According to SevenNet-0 (machine-learned potential), a neutral Nb vacancy (site 1 of 3) in HfTa2Nb3N6 (Pm) (24-atom cell, from the pure elements) has a formation enthalpy of 0.59 eV. According to PET-OMat-S (machine-learned potential), the neutral tellurium vacancy (site 2 of 3) in Mg7SeTe6 (No. 166) (42-atom cell, from the pure elements) has a formation enthalpy of 2.74 eV. According to PBEsol, neutral hydrogen in an interstitial position in HfTa4C5 (No. 12) (30-atom cell, from the pure elements) has a formation enthalpy of 1.72 eV. According to SevenNet-l3i5 (machine-learned potential), a neutral Li vacancy (next to 6 Li, 3 N and 1 O) in Li16Nb2N8O (R-3) (27-atom cell, from the pure elements) has a formation enthalpy of 1.77 eV. According to RPBE, a neutral Sn vacancy (next to 4 Sn) in GeSn7 (P-43m) (32-atom cell, Sn-rich) (remark: doubtful: it includes the strain energy of another functional's geometry) has a formation enthalpy of 1.34 eV. At the LDA level, the neutral tungsten vacancy (next to 3 S and 3 Te) in ordered WS0.5Se0.5Te (No. 156) (24-atom cell, from the pure elements) (remark: doubtful: it includes the strain energy of another functional's geometry) shows a formation enthalpy of 3.48 eV. According to PBE, the neutral ruthenium self-interstitial in Ru (No. 225) (27-atom cell, from the pure elements) (remark: doubtful: it includes the strain energy of another functional's geometry) has a formation enthalpy of 10.53 eV. At the PBE+D3(BJ) level, the neutral selenium vacancy (site 5 of 7) in TiPt3SSe7 (No. 6) (24-atom cell, from the pure elements) shows a formation enthalpy of 1.97 eV. According to PBEsol, neutral antisite thallium on the palladium sublattice (site 3 of 3) in ZrAl3-type Pd3Tl (No. 139) (32-atom cell, Pd-rich) has a formation enthalpy of 1.34 eV. At the MS2 level, a neutral Be vacancy in BeMg2S2Se (P3m1) (24-atom cell, from the pure elements) (remark: doubtful: it includes the strain energy of another functional's geometry) shows a formation enthalpy of 3.89 eV. According to MACE-MPA-0 (machine-learned potential), neutral hydrogen in an interstitial position in AlB2-type HfB2 (No. 191) (24-atom cell, Hf-rich) has a formation enthalpy of 0.93 eV. At the PBE+D3(BJ) level, the neutral selenium self-interstitial in Se (No. 152) (27-atom cell, from the pure elements) shows a formation enthalpy of 1.74 eV. At the AM05 level, the neutral germanium vacancy in phenacite-type Ge3N4 (28-atom cell, Ge-rich) (remark: doubtful: it includes the strain energy of another functional's geometry) shows a formation enthalpy of 8.75 eV. According to LDA, neutral antisite antimony on the phosphorus sublattice in ordered AlP0.2As0.6Sb0.2 (No. 160) (40-atom cell, from the pure elements) has a formation enthalpy of 1.00 eV. At the r2SCAN level, the neutral silver vacancy (10-fold site) in beta-Ag2Te (No. 14) (24-atom cell, Ag-rich) shows a formation enthalpy of 0.40 eV. At the r2SCAN level, the neutral germanium vacancy in ordered Ge1.5Si1.5N4 (No. 146) (28-atom cell, from the pure elements) (remark: doubtful: it includes the strain energy of another functional's geometry) shows a formation enthalpy of 8.09 eV. At the LDA level, a neutral Cu interstitial in AlH3 (Pnnm) (48-atom cell, H-rich) (remark: doubtful: it includes the strain energy of another functional's geometry) shows a formation enthalpy of 2.01 eV. At the LDA level, the neutral hydrogen vacancy (next to 1 Al and 1 Ga) in ordered Al0.5Ga0.5H3 (No. 74) (32-atom cell, from the pure elements) shows a formation enthalpy of 0.97 eV. According to PET-OMat-S (machine-learned potential), the neutral silver vacancy in ReAg2Cl6 (No. 148) (36-atom cell, from the pure elements) (remark: not the ground state; doubtful: it includes the strain energy of another functional's geometry) has a formation enthalpy of 0.06 eV. According to PBE+D3(BJ), the neutral tin self-interstitial in MgSnO2 (No. 6) (24-atom cell, from the pure elements) has a formation enthalpy of 1.54 eV. According to optB88-vdW, the neutral tellurium vacancy (site 5 of 5) in ordered W0.5Mo0.5Te1.25S0.25Se0.5 (No. 8) (24-atom cell, from the pure elements) (remark: doubtful: it includes the strain energy of another functional's geometry) has a formation enthalpy of 1.82 eV. According to r2SCAN, neutral antisite germanium on the silicon sublattice (site 3 of 3) in NbTi3Si3Ge (No. 6) (32-atom cell, from the pure elements) (remark: doubtful: it includes the strain energy of another functional's geometry) has a formation enthalpy of 0.27 eV. According to r2SCAN, the neutral aluminum vacancy in ordered Ga1.5Al0.5O3 (No. 8) (40-atom cell, from the pure elements) (remark: doubtful: it includes the strain energy of another functional's geometry) has a formation enthalpy of 13.03 eV. At the PBE level, the neutral zinc vacancy in hexagonal ZnTe (No. 186) (36-atom cell, Zn-rich) (remark: doubtful: it includes the strain energy of another functional's geometry) shows a formation enthalpy of 1.81 eV. According to LDA, the neutral tellurium vacancy (site 2 of 3) in a sheet of GeSc2SeTe3 (28-atom cell, from the pure elements) (remark: doubtful: it includes the strain energy of another functional's geometry) has a formation enthalpy of 3.77 eV. According to PBE, the neutral selenium vacancy (site 1 of 2) in Cd6TeS3Se2 (No. 8) (36-atom cell, from the pure elements) has a formation enthalpy of 2.31 eV. At the PET-OMat-S (machine-learned potential) level, the neutral sulfur vacancy (site 7 of 8) in NbW2MoS8 (No. 156) (36-atom cell, from the pure elements) (remark: doubtful: it includes the strain energy of another functional's geometry) shows a formation enthalpy of 3.07 eV. According to PW91, a neutral Zr-on-Ni antisite in C16 Zr2Ni (I4/mcm) (24-atom cell, Ni-rich) (remark: doubtful: it includes the strain energy of another functional's geometry) has a formation enthalpy of 2.65 eV. At the rev-vdW-DF2 level, neutral antisite antimony on the bismuth sublattice in GeBiSbTe4 (No. 160) (28-atom cell, from the pure elements) shows a formation enthalpy of 0.20 eV. At the PBE level, a neutral Ta vacancy in TiTaAgAl3 (Amm2) (36-atom cell, from the pure elements) shows a formation enthalpy of 0.80 eV. According to PET-OMat-S (machine-learned potential), the neutral silicon vacancy (site 2 of 2) in VWSi2C4 (No. 156) (32-atom cell, from the pure elements) has a formation enthalpy of 4.29 eV. At the PBE level, neutral antisite silicon on the germanium sublattice (site 1 of 3) in ordered Ge0.75Si0.25 (No. 2) (32-atom cell, Ge-rich) (remark: doubtful: it includes the strain energy of another functional's geometry) shows a formation enthalpy of -0.26 eV.